DFT results

formula  symmetry  system  functional  remark  result  measured
Hf1 N4 Si2  R3m  -  DFT-PBE  doubtful  hole mass (harmonic mean over directions) 1.240 m_e  -
Nb1 O4 Y1  P2₁/c  -1.5% biaxial strain parallel to (100)  DFT (LDA)  doubtful  hole mass (harmonic mean over directions) 3.613 m_e  -
Cd2 S3 Te3 Zn4  Cm  biaxially strained by +3% in the (001) plane, cell otherwise fixed  DFT-PBE  doubtful  hole mass (harmonic mean over directions) 0.178 m_e  -
As3 O14 P1 Si2  P1  -  RPBE  -  hole mass (harmonic mean over directions) 2.439 m_e  -
ScGaAl2N4  P-42m  +0.75% shear strain between [001] and [100]  DFT-PBE  doubtful  hole mass (harmonic mean over directions) 2.485 m_e  -
Ba2ZnMoO6  Fm-3m  -  GLLB-SC  doubtful  hole mass (harmonic mean over directions) 0.949 m_e  -
N1 Sc1  P6₃/mmc  under +3.38% shear between [0001] and [11̄00]  vdW-DF-cx  -  hole mass (harmonic mean over directions) 0.332 m_e; energy relative to the unstrained cell 6.238 meV/atom; shear stress 4.465 GPa  -
CsRbTeI6  F-43m  +4.5% uniaxial strain along [001]  DFT-PBE  doubtful  hole mass (harmonic mean over directions) 0.891 m_e  -
Li2 Nb1 O6 Ta1  C2  -  DFT-PBEsol  -  hole mass (harmonic mean over directions) 1.570 m_e  -
tetragonal K₂SnCl₆  -  +3% [001] uniaxial strain, lateral dimensions fixed  DFT-r2SCAN  doubtful  hole mass (harmonic mean over directions) 2.505 m_e  -
Ge1 O8 Ti3  P3m1  biaxially strained by +2% in the (112̄0) plane, cell otherwise fixed  GFN1-xTB (tight binding)  doubtful  hole mass (harmonic mean over directions) 2.437 m_e  -
Cd1 Mg3 S4  Amm2  -  DFT-PBEsol  -  hole mass (harmonic mean over directions) 0.777 m_e  -
Al4 S2 Se1 Te1  P3m1  -  PBE+D3(BJ)  -  hole mass (harmonic mean over directions) 0.303 m_e; shear modulus (Hill average) 19.53 GPa; Young's modulus (Hill average) 48.57 GPa; elastic constant C11 94.32 GPa; elastic constant C12 24.71 GPa  -
As3 Cs1 Hg1 O6  R3  +2% biaxial strain parallel to (0001)  DFT-r2SCAN  -  hole mass (harmonic mean over directions) 0.940 m_e; energy relative to the unstrained cell 1.951 meV/atom; mean in-plane stress, positive in tension 0.937 GPa  -
PbAl2HfO6  Imm2  -  PW91  -  hole mass (harmonic mean over directions) 1.302 m_e  -
Ag4 Cl3 F1  P4/mmm  biaxially strained by +1% in the (110) plane, cell otherwise fixed  DFT-PBEsol  -  hole mass (harmonic mean over directions) 0.677 m_e; energy relative to the unstrained cell 1.120 meV/atom; mean in-plane stress, positive in tension 1.157 GPa  -
B1 Ga1 P2  R3m  biaxially strained by +1.6% in the (0001) plane, cell otherwise fixed  DFT-PBE  -  hole mass (harmonic mean over directions) 0.251 m_e; energy relative to the unstrained cell 6.001 meV/atom; mean in-plane stress, positive in tension 3.653 GPa  -
rocksalt KF  -  at p = 5 GPa  DFT-PBEsol  doubtful  hole mass (harmonic mean over directions) 2.311 m_e  -
Li2 O6 Ti1 W1  R3  -  DFT-PBEsol  -  hole mass (harmonic mean over directions) 1.881 m_e  -
Pb2HfZrO6  R3m  +1% uniaxial strain along [11-20]  DFT-PBEsol  doubtful  hole mass (harmonic mean over directions) 0.826 m_e  -
Pb3HgS2Se2  Cm  -  DFT (LDA)  -  hole mass (harmonic mean over directions) 0.465 m_e  -
GeSi2N4  Pm  +1% biaxial strain in the (100) plane  RPBE  -  hole mass (harmonic mean over directions) 1.166 m_e  -
ZB InP  -  +1% biaxial strain parallel to (001)  PBE+D4  -  hole mass (harmonic mean over directions) 0.109 m_e; energy relative to the unstrained cell 1.320 meV/atom; mean in-plane stress, positive in tension 0.826 GPa  unstrained InP (F-43m): hole mass 0.4 m_e (298 K)
norsethite BaMgC₂O₆  R3̄m  +0.75% biaxial strain parallel to (101̄0)  DFT-PBE  -  hole mass (harmonic mean over directions) 1.873 m_e; energy relative to the unstrained cell 0.456 meV/atom; mean in-plane stress, positive in tension 0.999 GPa  -
Al1 As3 Ga2  P6₃mc  -  RPBE+D3  -  hole mass (harmonic mean over directions) 0.129 m_e  -
Al1 Ga1 O3  R3c  -  PBE+D3  -  hole mass (harmonic mean over directions) 1.545 m_e  -
cubic HfO₂  Fm3̄m  -  DFT-PBE  -  hole mass (harmonic mean over directions) 0.731 m_e  -
C1 F1 Na1 O3 Zn1  P6̄m2  at p = 4 GPa  DFT (LDA)  doubtful  hole mass (harmonic mean over directions) 2.463 m_e  -
Mg3Cd4HgSe8  Pm  -1% biaxial strain in the (010) plane  revPBE+D3  -  hole mass (harmonic mean over directions) 0.355 m_e; energy relative to the unstrained cell 0.431 meV/atom; mean in-plane stress, positive in tension -0.365 GPa  -
Br6 Cs5 Rb1  P2/m  -2.4% [100] uniaxial strain, lateral dimensions fixed  PW91  doubtful  hole mass (harmonic mean over directions) 1.311 m_e  -
C1 F1 K1 O3 Sr1  P6̄m2  +4.5% [0001] uniaxial strain  DFT-r2SCAN  doubtful  hole mass (harmonic mean over directions) 1.936 m_e  -
Al4 As3 Sb1  R3m  -  mBJ  -  hole mass (harmonic mean over directions) 0.313 m_e  -